DFT results

Calculations on V_O at the 180° (010) domain wall in orthorhombic Pca2_1 HfO2 (with the tetragonal pattern reversed and the polar layers in register, which is locally Pbca, at +1% biaxial strain across the polar axis, charge +2, defect at (0.25, 0.25, 0.25) of the non-polar parent's cell, 4-fold O site, one defect per 53 Å² of wall, wall moving with oxygen crossing the cation plane) with r²SCAN on r²SCAN+rVV10 geometries (remark: not checked against measurements; uncorrected for its images' field, which can attract the wall) yield an energy barrier for the DW to step through the point defect, easy direction of motion of 1.362 eV, an energy barrier for the domain wall to step through the defect in the harder direction of 1.377 eV, a highest overall energy barrier for domain-wall motion past the defect in the easier direction of 1.430 eV and an overall barrier to wall passage through the defect, higher-barrier direction of 1.431 eV.
With r²SCAN on r²SCAN+rVV10 geometries, we obtain for substitutional Zr_Hf defect at the (010) 180° domain wall of Pca2_1 HfO2 (with the tetragonal pattern reversed and the polar layers in register, which is locally Pbca, at -2% biaxial strain across the polar axis, charge 0, defect at (0, 0, 0) of the non-polar parent's cell, one defect per 52 Å² of wall, wall moving with oxygen crossing the cation plane) (remark: not checked against measurements) an energy barrier for the DW to step through the point defect, easy direction of motion of 0.760 eV, an energy barrier for the domain wall to step through the defect in the harder direction of 0.769 eV, a highest overall energy barrier for domain-wall motion past the defect in the easier direction of 0.767 eV, an overall barrier to wall passage through the defect, higher-barrier direction of 0.769 eV and a total barrier to moving the same area of domain wall with no defect present of 0.758 eV.
With LDA on r²SCAN+rVV10 geometries, we obtain for substitutional Y_Hf defect at the (010) 180° domain wall of Pca2_1 HfO2 (with the tetragonal pattern reversed and the polar layers in register, which is locally Pbca, at +1% biaxial strain across the polar axis, charge -1, defect at (0, 0, 0) of the non-polar parent's cell, one defect per 53 Å² of wall, wall moving with oxygen crossing the cation plane) (remark: not checked against measurements; uncorrected for its images' field, which can attract the wall) an energy barrier for the DW to step through the point defect, easy direction of motion of 0.908 eV, an energy barrier for the domain wall to step through the defect in the harder direction of 0.944 eV, a highest overall energy barrier for domain-wall motion past the defect in the easier direction of 0.920 eV and an overall barrier to wall passage through the defect, higher-barrier direction of 0.961 eV.
Calculations on Si in place of Al paired with C in place of N at the 180° domain wall on (21-30) in wurtzite AlN (an IDB* with a kink every 2½ cells, whose step moves those kinks, charge 0, defect at (0.333, 0.667, 0) and (0.333, 0.667, -0.5) of the non-polar parent's cell, one defect per 82 Å² of wall) with r²SCAN+rVV10 (remark: not checked against measurements) yield an energy barrier for the DW to step through the point defect, easy direction of motion of 0.492 eV, an energy barrier for the domain wall to step through the defect in the harder direction of 1.220 eV, a highest overall energy barrier for domain-wall motion past the defect in the easier direction of 1.205 eV, an overall barrier to wall passage through the defect, higher-barrier direction of 2.034 eV and a total barrier to moving the same area of domain wall with no defect present of 1.025 eV.